Calculations on Y3AlN4 (Pmn21) with r2SCAN meta-GGA yield a formation energy per atom of -1.80 eV atom⁻¹.
With r2SCAN+rVV10, we obtain for Y2TaTe5 (P-1) a formation energy per atom of -1.15 eV atom⁻¹.
With r2SCAN meta-GGA, we obtain for ScZr3N5 (P-1) a formation energy per atom of -1.86 eV atom⁻¹.
Calculations on BaGa2MoS6 (P1) with r2SCAN meta-GGA yield a formation energy per atom of -1.21 eV atom⁻¹.
With r2SCAN0, we obtain for Na2BeCl4 (Pnma) a formation energy per atom of -1.96 eV atom⁻¹. As measured, Na2BeCl4 (phase not stated) has a formation enthalpy of -1.9606 eV/atom (298 K).
Calculations on Ca2SnPF3 (P4/nmm) with r2SCAN meta-GGA yield a formation energy per atom of -2.80 eV atom⁻¹.
Calculations on Zn3O2 (P42/mcm) with r2SCAN meta-GGA yield a formation energy per atom of -0.87 eV atom⁻¹.
Calculations on Zn2Sc2S5 (Cm) with r2SCAN+rVV10 yield a formation energy per atom of -1.65 eV atom⁻¹.
Calculations on Ni3SnTe4 (R3m) with r2SCAN+rVV10 yield a formation energy per atom of -0.27 eV atom⁻¹.
With r2SCAN meta-GGA, we obtain for Ag3F8 (P21/c) a formation energy per atom of -1.20 eV atom⁻¹.
With r2SCAN+U, we obtain for NiHf2O6 (P21/c) a formation energy per atom of -2.73 eV atom⁻¹.
With r2SCAN meta-GGA, we obtain for Fe4CoBe2Si (I4/mcm) a formation energy per atom of -0.16 eV atom⁻¹.
Calculations on Bi2SnTe5 (C2/m) with r2SCAN+rVV10 yield a formation energy per atom of -0.23 eV atom⁻¹.
With r2SCAN meta-GGA, we obtain for LaCmAu2 (Pmn21) a formation energy per atom of -0.85 eV atom⁻¹.
With r2SCAN+rVV10, we obtain for Mo2Se5 (P3) a formation energy per atom of -0.62 eV atom⁻¹.
Calculations on Cu2Hg2SnSe5 (P1) with r2SCAN+rVV10 yield a formation energy per atom of -0.18 eV atom⁻¹.
With r2SCAN meta-GGA, we obtain for Co3Se4 (P21/m) a formation energy per atom of -0.19 eV atom⁻¹. In experiments on Co0.75Se (alloy, γ), the formation enthalpy is -71.4 kJ/mol (873 K result recalculated to 298 K with estimated heat capacity, isopiestic vapour pressure).
Calculations on LaSc2NbS6 (R3) with r2SCAN+rVV10 yield a formation energy per atom of -2.01 eV atom⁻¹.
Calculations on SrZnS2 (P4/mbm) with r2SCAN meta-GGA yield a formation energy per atom of -1.47 eV atom⁻¹.
With r2SCAN meta-GGA, we obtain for YRh3B2 (P6/mmm) a formation energy per atom of -0.77 eV atom⁻¹.
With r2SCAN+U+rVV10, we obtain for FeZrF7 (Immm) a formation energy per atom of -3.41 eV atom⁻¹.
With r2SCAN meta-GGA, we obtain for MnNi2Ga3 (P-3m1) a formation energy per atom of -0.27 eV atom⁻¹.
Calculations on MoCuAsS (R3m) with r2SCAN+rVV10 yield a formation energy per atom of -0.35 eV atom⁻¹.
With r2SCAN meta-GGA, we obtain for Mo4Si (Pccm) a formation energy per atom of -0.23 eV atom⁻¹.
Calculations on Zn2ZrTiTe6 (P-3m1) with r2SCAN+rVV10 yield a formation energy per atom of -0.65 eV atom⁻¹.
Calculations on Li7Mn20O40 (Cm) with r2SCAN+U yield a formation energy per atom of -1.99 eV atom⁻¹.
With r2SCAN meta-GGA, we obtain for Sr2Y2O5 (P21/m) a formation energy per atom of -3.44 eV atom⁻¹.
Calculations on B2O2S (P21/m) with r2SCAN+rVV10 yield a formation energy per atom of -1.84 eV atom⁻¹.
With r2SCAN meta-GGA, we obtain for BaAg3P (Cmcm) (spin-unpolarized) a formation energy per atom of -0.50 eV atom⁻¹.
Calculations on HfSi2O6 (C2/c) with r2SCAN meta-GGA yield a formation energy per atom of -3.26 eV atom⁻¹.
Calculations on Ti3PtP2 (Pmma) with r2SCAN+rVV10 yield a formation energy per atom of -1.16 eV atom⁻¹.
Calculations on Ge5Si3O16 (Cmmm) with r2SCAN meta-GGA yield a formation energy per atom of -2.20 eV atom⁻¹.